{"compound": "cubic perovskite TiSrO₃", "system": "substitutional S impurity at the O site, 1 out of 24", "method": "MACE-MPA-0 (machine-learned potential)", "ΔE_sub [eV]": 4.5}
{"compound": "BiSbS₃", "system": "substitutional Sn impurity at the Bi site in a sheet, 1 out of 4", "method": "MACE-MPA-0 (machine-learned potential)", "ΔE_sub [eV]": 0.1}